Calculated properties

Compound; Symmetry; System; Functional; Result
fcc palladium; -; Ta on a lattice site, 1.85% Ta substitution; r2SCAN meta-GGA; "unit-cell parameter a 3.910 Å; mean dopant–neighbour distance over the 12 closest atoms 2.729 Å; change in cell volume per atom 0.095 %"
Pd8Te; -; film with its surfaces parallel to the (110) planes, ≈12-Å-thick layer; DFT (PBEsol); "unit-cell parameter a 3.990 Å; unit-cell parameter b 11.70 Å; average distance from each atom to its closest neighbor 2.710 Å; vertical distance between the top and bottom atoms 9.728 Å"
MgLa2Y; C2/m; -; r2SCAN meta-GGA; "unit-cell parameter a 7.627 Å; unit-cell parameter b 7.626 Å; c lattice constant 9.838 Å"
ilmenite-type calcium tin oxide; -; substitutional Se impurity at the Sn site, 1 out of 6; r2SCAN meta-GGA; "unit-cell parameter a 5.516 Å; c lattice constant 15.30 Å; mean dopant–neighbour distance over the 6 closest atoms 2.130 Å; change in cell volume per atom 0.593 %"